formula, case, method, remark, result
low-density amorphous InGaZnO4 (5.53 g/cm³), "O atom (bonded to 1 In, 1 Ga and 1 Zn; 3.58 Å from the defect) at an O vacancy (charge 0; the missing O was bonded to 2 In and 2 Ga; nearest metals Ga at 1.7 Å, In at 1.8 Å, In at 2.4 Å, Ga at 2.5 Å and In at 3.3 Å)", r²SCAN, not checked against measurements; a learned potential made the glass; with the core hole its sign may differ, "initial-state O 1s core-level binding energy shift relative to the O average in the defect-free film -0.59 eV; initial-state contribution to the O 1s binding energy shift, referenced to the same atom with no defect present 0.10 eV"
gaseous (tert-butylimido)tris(diethylamido)tantalum (Ta(NtBu)(NEt2)3), "C atom (bonded to 3 H and C; C-C 1.53 Å; one of 3 alike), one molecule in free space", PBEsol ΔSCF on r2SCAN+rVV10 geometries, "its lab check passed, but lacked some of these elements", "C 1s core ionization energy (vacuum-level reference, calibrated using one measured peak) 289.73 eV; ΔE_B(C 1s) relative to C bound to 4 H in CH4(g) -1.11 eV"